When rubidium metaarsenite (RbAsO2) [Pbcm, no. 57] is calculated with DD-r²SCANH with spin-orbit coupling, the difference between the lowest direct and fundamental band gaps (E_dir − E_g) in DD-r2SCANH is 0.00 eV.
We ran DD-r²SCANH with spin-orbit coupling on LiCuS [Pnma] and found that its difference between the lowest direct and fundamental band gaps (E_dir − E_g) in DD-r2SCANH is 0.15 eV.
We ran DD-r²SCANH with spin-orbit coupling on La2SeI4 [C2/m] and found that its difference between the lowest direct and fundamental band gaps (E_dir − E_g) in DD-r2SCANH is 0.41 eV.
When MgH2SO4F2 [P21/c] is calculated with DD-r²SCANH, the difference between the lowest direct and fundamental band gaps (E_dir − E_g) in DD-r2SCANH is 0.00 eV.